{"compound": "orthorhombic Fe₃O₄", "space_group": "Imma", "system": "double counting: following, kelvin: 600", "method": "PBEsol+DMFT at 600 K", "proportion of states on the magnetic ions at that gap's poorer edge [%]": 31}
{"compound": "cubic Mg₃MnS₄", "space_group": "Pm3̄m", "system": "double counting: following, kelvin: 600", "method": "PBEsol+DMFT at 600 K", "proportion of states on the magnetic ions at that gap's poorer edge [%]": 1}
{"compound": "monoclinic NaCr₃O₈", "space_group": "C2/m", "method": "PBEsol+DMFT at 600 K", "proportion of states on the magnetic ions at that gap's poorer edge [%]": 8}
{"compound": "monoclinic Ca₂NiTcO₆", "space_group": "P2₁/c", "system": "double counting: following, kelvin: 600", "method": "PBEsol+DMFT at 600 K", "proportion of states on the magnetic ions at that gap's poorer edge [%]": 0.0}